DFT results

Formula, Case, Theory, Bader charge of Ir (ground state) [e], "Bader charge of Ir (with the core hole, counting its charge) [e]"
bare Ir(111), "surface Ir atom (bonded to 9 Ir, and to C of the adsorbate; 0.1 Å above the adsorbate-free surface's top heavy atom; one of 2 alike) beside intact adsorbed C2H2, coverage 0.98 per nm²", r²SCAN on r²SCAN+rVV10 geometries, 0.07, -0.10